{"compound": "NH2 adsorbed on Co/Si-terminated CoSi(100)", "system": "simulation cell of 1.17 nm² in the surface plane", "method": "r²SCAN+rVV10//rev-vdW-DF2", "remark": "not checked against measurements; the surface itself rearranges; the energy of spin polarization is rev-vdW-DF2's; the slab's lower magnetic state isn't used", "mean reaction energy per adsorbate for forming the adlayer from NH3(g) and H2(g), at 11.9 nm⁻² [eV]": -0.22, "mean reaction energy per adsorbate for forming the adlayer from NH3(g) and H2(g), at 15.4 nm⁻² [eV]": 0.21}
{"compound": "HfZrO4", "space_group": "Cmmm, No. 65", "system": "interstitial W", "method": "r2SCAN", "Bader charge of the W atom in charge state -4 [e]": -0.25}
{"compound": "an extra Ru atom in amorphous MgSiO3", "system": "charge 0, mean over cells", "method": "PBEsol on r²SCAN geometries", "remark": "not checked against measurements; a learned potential made the glass; a lower path may be missing", "barrier to diffuse 10 Å from its lowest-energy site [eV]": 1.50}
{"compound": "CuAl", "space_group": "C2/m, No. 12", "system": "Al-site Ti, the 4i Al position whose shortest interatomic distance is 2.43 Å, to Cu, lattice parameter β = 125°", "method": "r2SCAN", "remark": "not checked against measurements", "relative formation energy of Ti (most stable site = 0) under extreme Cu-rich conditions, at which a native defect forms at no energy cost [eV]": 0.00, "relative formation energy of Ti (most stable site = 0) under extreme Al-rich conditions, at which a native defect forms at no energy cost [eV]": 0.43, "relative formation energy of Ti (most stable site = 0) at chemical potentials midway between the two limits [eV]": 0.00}
{"compound": "dicobalt hexacarbonyl tert-butylacetylene adsorbed on TiN(111), with a full layer of NH in the places of the next N", "system": "coverage 0.68 per nm², intact", "method": "r²SCAN+rVV10", "remark": "not checked against measurements; an idealized termination", "E_ads (negative for stable adsorption) [eV]": -1.22}
{"compound": "Al5W", "space_group": "P6322, No. 182", "system": "randomly distributed Al vacancies, mean over directions with stationary atoms, defect-to-lattice-site ratio 6.2:100, or 8% of the aluminum positions", "method": "LDA + Kubo-Greenwood on PBEsol geometries", "remark": "not checked against measurements; many defects may have changed form on relaxing", "ρ_0 [micro-ohm cm]": 139, "specific residual resistivity of the defects ρ_0/c [μΩ cm per % of sites]": 22}
{"compound": "MoO2Cl2/MoSi2(110) (tetragonal phase, Mo/Si-terminated)", "method": "detailed balance with unit sticking on optB88-vdW//rev-vdW-DF2", "remark": "the same calculation in rev-vdW-DF2 missed its lab check on binding energies", "desorption rate constant at 200 °C, log10(k/s⁻¹)": -20.5, "desorption rate constant at 300 °C, log10(k/s⁻¹)": -13.7, "desorption rate constant at 400 °C, log10(k/s⁻¹)": -9.0}
{"compound": "the aqueous equilibrium [B(HO2)(OH)3]⁻ + H2O2 ⇌ [B(HO2)2(OH)2]⁻ + H2O", "system": "ligand, in any protonation state: peroxide", "method": "ωB97M-V/SMD//B3LYP-D4 with 12 explicit outer waters plus a DLPNO-CCSD(T) correction found without them", "remark": "not checked against measurements, and ωB97M-V/SMD's mean absolute error on binding constants is 1.8 log units", "common logarithm of the reaction equilibrium constant at 25 °C": 3.8}
{"compound": "ionizing electron–InH2(OH) collision producing InH2 + OH⁺ + 2e in the gas phase", "method": "PBE0-D3(BJ)//ωB97X-D3(BJ)", "remark": "not checked against measurements", "minimum energy thermochemically required for the reaction at 0 K [eV]": 16.74}
{"compound": "the reaction SiI3OC(CH3)(CHC(CH3)(O))* → acac* + SiI3* on Si-terminated NiSi2(111)", "system": "acac: acetylacetonate", "method": "harmonic transition-state theory on optB88-vdW//rev-vdW-DF2", "remark": "the same calculation in rev-vdW-DF2 missed its lab check on barriers; a lower, chelated state may have been missed; only an estimate, as no saddle converged", "log10 of the forward rate constant in s⁻¹ at 200 °C": 6.6, "log10 of the forward rate constant in s⁻¹ at 300 °C": 7.8, "log10 of the forward rate constant in s⁻¹ at 400 °C": 8.7}
{"compound": "zinc-blende GeSi", "system": "interstitial Cu, modeled as ordered, charge state q = +1, no phonon scattering by electrons or holes", "method": "HSE06 (partly with r²SCAN force constants) + T-matrix and Boltzmann transport", "remark": "the same calculation in r2SCAN missed its lab check on dopants that give free carriers; the real, disordered material conducts heat much less well", "defect density required to reduce the lattice thermal conductivity by 10% at 300 K [cm⁻³]": 1.2e+18, "defect density required to reduce the lattice thermal conductivity by 50% at 300 K [cm⁻³]": 4.6e+19}
{"compound": "polar orthorhombic (Pca21) HfO2 with Ce on 6.25% of the cation sites", "system": "(001) film at +2% biaxial strain, one quasi-random Hf30Ce2O64 cell", "method": "PBEsol", "remark": "not checked against measurements", "⟨ε^S⟩, static relative permittivity": 26.2, "through-thickness static dielectric constant at fixed strain": 26.0, "orientationally averaged ε_∞": 5.32, "clamped static relative permittivity along a (long axis)": 22.5, "b-axis static k value at fixed strain": 30.1, "ε_c at fixed strain (static, polar axis)": 26.0}